DFT results

According to strained cells' levels (r²SCAN, without spin-orbit coupling), chalcopyrite copper thiogallate has a hole deformation potential of 1.4 eV.